Simulation summary

1. AsSeCl [P3m1, #156], isolated sheet, 1 layer: r²SCAN+D3(BJ) effective mass of electrons 0.21 mₑ
2. KNa$_{2}$YCl$_{6}$ [R-3, #148]: GGA-PBEsol (remark: doubtful) effective mass of electrons 3.71 mₑ
3. Zn$_{3}$Se$_{2}$Te [I-4m2, #119]: r²SCAN effective mass of electrons 0.12 mₑ
4. Lu$_{2}$Zr$_{2}$O$_{7}$ [C2/m, #12]: EV93 effective mass of electrons 0.66 mₑ